First-principles data

CaMg5Te6 (space group Cm) was studied in PBEsol, where its cell length a equals 24.36 angstrom, its unit-cell edge length b equals 4.617 angstrom, its length of lattice vector c equals 7.437 angstrom and its conventional-cell β equals 90.22 degrees.
The point defect C_N (next to 3 Ga and 1 In) in monoclinic In₃Ga₂AlN₆ (space group Cm) (substitution level 1/18) was studied in PBE, where its cell length a equals 12.45 angstrom, its unit-cell edge length b equals 3.380 angstrom, its length of lattice vector c equals 8.084 angstrom, its mean dopant–neighbour distance over the 4 closest atoms equals 2.053 angstrom and its per-atom volume change ΔV/V_0 equals 0.638 %.
Within PBEsol, orthorhombic W₃Ag₂ (space group Fmmm) is found to have a cell length a of 3.163 angstrom, a unit-cell edge length b of 4.443 angstrom, a length of lattice vector c of 22.85 angstrom, a density of 15.87 g/cm³, a mean nearest-neighbour (NN) spacing of 2.715 angstrom and a minimum interatomic distance of 2.707 angstrom.
The point defect Sb_Te in tetragonal ordered ZnSe₀.₅Te₀.₅ (space group P-4m2) (Sb doping level: 25%) was studied in PBEsol, where its cell length a equals 4.068 angstrom, its length of lattice vector c equals 6.021 angstrom, its mean dopant–neighbour distance over the 4 closest atoms equals 2.566 angstrom and its per-atom volume change ΔV/V_0 equals -0.402 %.